First-principles data

Formula, Space group, System, Theory, Remark, Result
ordered CdS0.5Se0.5, Pm, "point defect Cu_Cd (site 1 of 6), substituted fraction x = 1/12", r2SCAN+D3(BJ)-ATM, doubtful: it includes the strain energy of another functional's geometry, energy of substitution 1.6 eV
CaGe2O5, Pbam, "Se substituting for O (site 4 of 4), 1 in 20", r2SCAN, -, computed largest energy gap near the Fermi level 1.771 eV; computed occupied-unoccupied gap 1.771 eV
CsLaSTe, R3m, "(11-20) facet, thickness t = 6.7 Å", optB88-vdW, -, valence band maximum below the vacuum level 3.9 eV
NiSnSb, R-3m, "point defect Bi_Sb, substituted fraction x = 1/8", LDA, -, electronic DOS in a window of about ±0.4 eV centered on the Fermi energy 0.511 states/eV per atom